clean Cu(111), reaction SiHMe3 → SiMe3* + H* (dissociative adsorption), surface cell area 0.88 nm²; r2SCAN+rVV10; Bader charge of the reacting Cu atom at the transition state -0.01 e; Bader charge of the reacting Si atom at the transition state 2.60 e; Bader charge of the reacting H atom at the transition state -0.45 e